1. antiparallel bilayer of GaSe-type AlS on H-MoTe2 in AbA CbbC stacking, site order bottom to top, uppercase = anion, coherently strained layers: DFT-LDA (remark: not checked against measurements) energy relative to AbA BaaB stacking 21.25 meV per unit cell, perpendicular distance between facing atomic planes of neighbouring layers 3.331 angstrom, electrostatic potential offset between vacuum plateaus (top minus bottom) 78.2 mV, rigid-layer shear mode frequency 13.9 cm^-1, out-of-plane rigid-layer mode frequency 29.0 cm^-1
2. reaction Ru(dmbd)(CO)3* → Ru(CO)3* + dmbd* on Ru(0001) precovered with 1.3 dmbd per nm², 1.59 nm² cell, dmbd: 2,3-dimethylbutadiene: RPBE//rev-vdW-DF2 (remark: a ligand is bound by another atom than usual; a lower path may have been missed; only an estimate, as no saddle converged) activation barrier relative to the adsorbed reactant 0.54 eV
3. the reaction CH3O* → HCHO* + H* on Ni(111): harmonic transition-state theory on r²SCAN+rVV10//rev-vdW-DF2 (remark: the same calculation in rev-vdW-DF2 missed its lab check on barriers) log10 of the forward rate constant in s⁻¹ at 200 °C 3.9, log10 of the forward rate constant in s⁻¹ at 300 °C 5.5, log10 of the forward rate constant in s⁻¹ at 400 °C 6.6, log10 of the reverse reaction rate per site in s⁻¹ at unit coverages and 300 °C 8.1
4. clean Pt(111), one impact of a neutral 6.8 eV Xe atom, incidence angle 45° from the surface normal, impact parameters 0.94 and 1.90 Å to two top-layer Pt atoms, slab at 0 K, depth measured from the topmost host atom, positive inward: r²SCAN molecular dynamics (remark: one trajectory, not a mean) kinetic energy carried by the projectile 1.3 fs into the trajectory 6.87 eV, kinetic energy carried by the projectile 24 fs into the trajectory 6.90 eV, kinetic energy carried by the projectile 44.4 fs into the trajectory 6.93 eV, kinetic energy carried by the projectile 64.8 fs into the trajectory 6.82 eV, kinetic energy carried by the projectile 85.7 fs into the trajectory 6.02 eV, kinetic energy carried by the projectile 103.9 fs into the trajectory 4.84 eV
5. gaseous Al(C2H5)3, p = 10 Pa, p(N2) = 100 Pa: PBE0-D3(BJ) (remark: not checked against measurements) base-10 logarithm of the equilibrium fraction of formula units that are monomeric at 100 °C -0.1, base-10 logarithm of the equilibrium fraction of formula units that are monomeric at 200 °C 0.0, base-10 logarithm of the equilibrium fraction of formula units that are monomeric at 300 °C 0.0, base-10 logarithm of the equilibrium fraction of formula units that are monomeric at 400 °C 0.0
6. gold [Fm-3m, cubic], isolated [110] nanowire with a diameter of 0.55 nm, made, 4 atoms per unit cell: r2SCAN meta-GGA N(EF) 0.277 states/(eV atom)
7. reactant adduct in the vapor-phase ligand-exchange step MoO2Br2 + AlCl3 → MoO2BrCl + AlBrCl2, singlet spin state: ωB97X-D3(BJ) length of the Mo–Br bond that is cleaved in the reaction 2.36 angstrom, Mo-Br Mayer bond order (bond broken by the reaction) 1.18, length of the Al–Cl bond that is cleaved in the reaction 2.17 angstrom, Al-Cl Mayer bond order (bond broken by the reaction) 0.85, Mo–Cl separation for the bond created by the reaction 2.85 angstrom, Mayer bond order (MBO) of the Mo–Cl bond created during the reaction 0.38
8. gaseous CH3C(CH2)NCCH2, p = 10 Pa, p(N2) = 100 Pa: unimolecular rate theory on ωB97M-V//PBE0-D3(BJ) (remark: this method missed its lab check on main-group rates; faster routes may be missing) log10 of the upper-bound overall first-order rate of one-step unimolecular decomposition in s⁻¹ at 100 °C -19.4, log10 of the upper-bound overall first-order rate of one-step unimolecular decomposition in s⁻¹ at 200 °C -11.1, log10 of the upper-bound overall first-order rate of one-step unimolecular decomposition in s⁻¹ at 300 °C -5.8, log10 of the upper-bound overall first-order rate of one-step unimolecular decomposition in s⁻¹ at 400 °C -2.1, minimum possible temperature for the overall single-step unimolecular decomposition rate to reach 0.01 s⁻¹ 405 °C